Calculations on S8 Sn1 W2 (space group P$\bar{3}$m1) with vdW-DF (remark: doubtful: it includes the strain energy of another functional's geometry) yield an energy of formation of -0.39 eV per atom.

Calculations on Ba2 Mo1 Nb1 O6 (space group Fm$\bar{3}$m) with AM05 (remark: not the ground state; doubtful: it includes the strain energy of another functional's geometry) yield an energy of formation of -2.78 eV per atom.

With GGA-PBEsol, we obtain for Mo1 Ru4 Ti5 (space group P4/mmm) a lowest optical phonon at the zone centre (negative if imaginary) of 64.66 cm⁻¹.

Calculations on Cd4 Ge2 La2 Ni1 (space group I4/mmm) with MACE-MPA-0 (machine-learned potential) yield an energy of formation of -0.38 eV per atom.